Calculated properties

Q: What does DFT (r2SCAN) give for CaZn2N2 in P2/m?
A: The average distance from the Ca site to its 16 nearest neighbors is 2.953 Å.

Q: What does DFT (PBEsol) give for WAsSe4 in I41/a?
A: The D_calc is 7.414 g/cm^3, the mean distance to the closest neighbouring atom is 2.564 Å, the cell parameter a is 6.491 Å, the length of lattice vector c is 12.22 Å and the d_avg (Se site to first-shell neighbours) is 2.560 Å.